Computed values

According to DFT-PBEsol, Si randomly substituted for Ta in Ta in Im-3m, cubic (concentration of 3.0 per 100 host sites) has an atomic RMSD from ideal lattice sites of 0.04 Å and a largest principal strain against the perfect crystal at equal volume (in any cell, uncertain by up to 2 points) of 0.3 %.